Simulation summary

zirconium disilicide (Cmcm, orthorhombic), off-center H_Si, the 4c Si site whose nearest neighbor is Si at 2.60 Å
functional: PBEsol + defect scattering theory
remark: not checked against measurements
orientationally averaged specific residual resistivity (dilute limit): 23.2 μΩ cm per at.%